Simulation summary

Calculations on a C atom (in a molecule with no bond to the surface; bonded to 2 H, N and C; one of 2 alike) of intact adsorbed tetramethylethylenediamine on hydroxylated α-cristobalite SiO2(101) (single silanols, 4.9 OH/nm²) (coverage = 0.61/nm2) with HSE06 ΔSCF on r2SCAN+rVV10 geometries (remark: not checked against measurements) yield a core-level C 1s binding-energy shift (relative to C bonded to 2 H, N and C in gaseous tmeda) of 1.03 eV. With PBEsol ΔSCF on HSE06 geometries, we obtain for an O atom (bonded to 2 Si at 1.63 to 1.65 Å with an angle of 137°; 2.5 Å from the defect's centre; at the Si0.75Ge0.25/SiO2 interface at the channel's lower face) at interstitial H (charge -1; 1.3 Å into the amorphous SiO2 from the Si0.75Ge0.25/SiO2 interface at the channel's lower face) in a stack of HfO2/SiO2 dielectric stack on the (001) surface of Si0.75Ge0.25 constrained in plane to the Si lattice constant (remark: atoms' shifts narrowly missed their lab check; one small model of the interface; the alloy is an ordered stand-in) an O 1s binding energy shift with respect to the average peak position within the amorphous SiO2 on top of the channel without the defect of -1.49 eV, an O 1s initial-state shift relative to the mean line in the amorphous SiO2 atop the channel, without the defect of -0.46 eV and a screening part of the O 1s core-level binding-energy shift vs. the average line in defect-free a-SiO2 on the channel's upper face of -1.03 eV.